Crystal  Space group  System  Theory  Remark  Result
amorphous InGaZnO4 with 6.9 OH groups/nm²  -  N atom (bonded to 2 C and Ti, and to Ga of the surface) of intact adsorbed Ti(NMe2)4, coverage 0.86 per nm²  HSE06 ΔSCF on r2SCAN+rVV10 geometries  not checked against measurements; one small patch, and a learned potential made the glass; the surface is metastable, as it has a lower form  N 1s photoemission binding-energy shift ΔEb from the N site bonded to 2 C and Ti in an isolated TDMAT molecule 0.48 eV
quartz (SiO2)  P3221, No. 154  Hg incorporated on the Si sublattice, net spin 1 μB at charge +1 and 0 μB at charge 0  HSE06  it has rearranged away from the named sites; the same atoms are lower as another defect  (+1/0) charge transition level above the VBM 0.71 eV; (+1/0) charge transition level below the CBM 7.12 eV